{"formula": "magnesium hafnium zirconium nitride (Mg3Hf4Zr2N3)", "sg": "No. 2", "xc": "r2SCAN meta-GGA", "remark": "doubtful", "formation energy referenced to the C2/m phases of MgZr2N and MgHf2N [meV atom⁻¹]": -1.652}